Simulation summary

When SiBrI$_3$ on Si-terminated tetragonal MoSi$_2$(112) is calculated with rev-vdW-DF2, the shortest interfacial I–Si bond, adsorbate I to surface Si is 3.00 Å, the bromine–silicon bond length in the adsorbate is 2.23 Å and the longest Si–I bond in the adsorbed species is 2.54 Å.